Calculated properties

* RuPt<sub>4</sub>Pd [P4/mmm]: r2SCAN meta-GGA E<sub>f</sub> -0.03 eV atom⁻¹